Simulation summary

Within PBE, trigonal BaCd2P2 (P-3m1) (remark: doubtful) is found to have a static dielectric constant of 24.
cubic K2SnBr6 was studied in r2SCAN, where its volume equals 33 Å³/atom.
SnSiS4 (P-4m2) was studied in LDA, where its mean electron effective mass equals 0.45 m_e.
Within MACE-MPA-0 (machine-learned potential), orthorhombic BaTiO3 (+1.5% [100] uniaxial strain) is found to have an energy relative to the unstrained cell of 1.534 meV/atom and a uniaxial stress, positive in tension of 2.443 GPa.